Calculated properties

Within ωB97M-V//r2SCAN+rVV10, pyridine adsorbed on methyl-terminated amorphous SiO2 with residual OH (2.8 Si-CH3 and 1.4 OH per nm²), a model of SiOCH (1.45 nm² cell) (remark: not checked against measurements; one patch of a glass that a learned potential made; the slab may have a lower form) is found to have a molecular ΔE_ads (negative for binding) of -0.82 eV. Within r2SCAN+rVV10, WF6 adsorbed on a full inhibitor layer of acetic acid (bound by AcOH → C2H3O2* + ½ H2; 5.6 per nm²) on bare TiN(100) slab (1.78 nm² cell) (remark: not checked against measurements; its electronic state is in doubt; the adsorbed precursor is ionized, so this holds only at about one per cell) is found to have a molecular ΔE_ads (negative for binding) of -1.05 eV. MoO2Cl2 adsorbed on a full inhibitor layer of ethanol (bound by EtOH + OH* → C2H5O* + H2O; 5.4 per nm²) on amorphous Al2O3 with 7.2 OH/nm² (1.11 nm² cell) was studied in ωB97M-V//r2SCAN+rVV10 (remark: not checked against measurements; one patch of a glass that a learned potential made; the slab has a lower form), where its molecular ΔE_ads (negative for binding) equals -0.99 eV. Tetrakis(dimethylamido)hafnium adsorbed on a full inhibitor layer of pyridine (bound by pyridine → pyridine*; 2.5 per nm²) on clean (0001) surface of ruthenium (1.57 nm² cell) was studied in optB88-vdW//r2SCAN+rVV10 (remark: not checked against measurements), where its molecular ΔE_ads (negative for binding) equals -1.05 eV.